Simulation summary

We ran r²SCAN+rVV10 on rev-vdW-DF2 geometries on one Ta atom on free-standing monolayer 1H-TaS2 with O in place of one S of the upper face (remark: not checked against measurements; noisy, as this method makes the sheet falsely magnetic) and found that its E_b(top→bottom) through the sheet, referenced to the landing site is 2.58 eV and its out-of-plane diffusion barrier across the sheet from the bottom side, from the landing site is 2.92 eV.

When one V atom on a perfect, vacancy-free 1H-WS₂ ML sheet (freestanding) is calculated with r²SCAN+rVV10 (remark: not checked against measurements; assumes that the spin changes freely), the cross-layer diffusion barrier starting at the landing site is 3.14 eV.

We ran HSE06+rVV10 on r²SCAN+rVV10 geometries on lone hafnium atom on a free-standing one-layer 1T-PtSe₂ membrane with one missing Se atom in the top face (remark: not checked against measurements; may not be converged; from below, a trap on the path costs more to leave) and found that its E_b(top→bottom) through the sheet, referenced to the landing site is 3.81 eV and its out-of-plane diffusion barrier across the sheet from the bottom side, from the landing site is 0.34 eV.

We ran r²SCAN+rVV10 on single rhodium adatom on suspended monolayer HfS₂ (1T polytype) without defects (remark: not checked against measurements) and found that its cross-layer diffusion barrier starting at the landing site is 2.48 eV.

When a single Li adatom on suspended single-layer 1H-MoS₂ in which one vertical S pair is replaced by O is calculated with rev-vdW-DF2 on r²SCAN+rVV10 geometries (remark: not checked against measurements; assumes that the spin changes freely), the cross-layer diffusion barrier starting at the landing site is 5.54 eV.

When Ir on free-standing pristine 1L 1H-MoS₂ under +6% biaxial strain (tensile) is calculated with HSE06+rVV10 on r²SCAN+rVV10 geometries (remark: not checked against measurements; a trap on the path costs more to leave), the cross-layer diffusion barrier starting at the landing site is 0.58 eV.

We ran RPBE on r²SCAN+rVV10 geometries on one Mg atom on a free-standing graphene membrane with an O-substituted one-ring nanopore (6 C atoms missing, 6 rim atoms replaced by O) (remark: not checked against measurements) and found that its cross-layer diffusion barrier starting at the landing site is 0.52 eV.

When Pd adatom on suspended single-layer 1H-MoS₂ with a single Nb_Mo substitution is calculated with rev-vdW-DF2 on r²SCAN+rVV10 geometries (remark: not checked against measurements), the cross-layer diffusion barrier starting at the landing site is 5.06 eV.

When one Cr atom on free-standing monolayer 1H-MoSe2 with a vacancy of one Mo and all its six Se neighbours is calculated with r²SCAN+rVV10 (remark: not checked against measurements; the empty opening is metastable; a trap on the path costs more to leave; assumes that the spin changes freely; leaving the opening costs more), the cross-layer diffusion barrier starting at the landing site is 0.10 eV.

We ran r²SCAN+rVV10 on one Bi atom on a perfect, vacancy-free 1H-MoTe₂ ML sheet (freestanding) (remark: not checked against measurements; assumes that the spin changes freely) and found that its cross-layer diffusion barrier starting at the landing site is 2.23 eV.

When single Ru atom on Se-deficient freestanding monolayer GaSe, one Se atom removed from the top surface is calculated with HSE06+rVV10 on r²SCAN+rVV10 geometries (remark: not checked against measurements; a trap on the path costs more to leave; from below, a trap on the path costs more to leave; the highest hop lies on one face, not in the crossing; assumes that the spin changes freely; leaving the opening costs more), the E_b(top→bottom) through the sheet, referenced to the landing site is 2.78 eV and the out-of-plane diffusion barrier across the sheet from the bottom side, from the landing site is 0.11 eV.

We ran RPBE on rev-vdW-DF2 geometries on one Rh atom on free-standing pristine monolayer 1H-NbS2 (remark: not checked against measurements) and found that its cross-layer diffusion barrier starting at the landing site is 2.30 eV and its cross-layer diffusion barrier from the global-minimum site is 2.92 eV.